Simulation summary

compound; space group; system; functional; remark; result
monoclinic HfO2; P21/c; B_i center, charge +2, spin 1/2, about C1 symmetry, nucleus: O with 1 B at 1.44 Å and 3 Hf at 2.20 to 2.31 Å, 1.44 Å from the atom with the most spin; r²SCAN on HSE06 geometries; "this charge is never the stable one; the sign means little, as η is near 1"; ¹⁷O nuclear quadrupole coupling e²Qq/h -3.57 MHz
low quartz (SiO2); -; F_i-F_i pair, charge -1, spin 1/2, about C1 symmetry, nucleus: O with 2 Si at 1.61 to 1.62 Å, 2.61 Å from the atom with the most spin; r²SCAN on HSE06 geometries; "this charge is never the stable one; HSE06, which gave the structure, may spread the hole too far"; "¹⁷O nuclear quadrupole coupling e²Qq/h -5.21 MHz; Voronoi spin population of the atom 0.029 electrons"